Computed values

According to DFT (r2SCAN), monoclinic Cu10Te4S13 in Cm has a mean electron effective mass of 0.95 electron masses.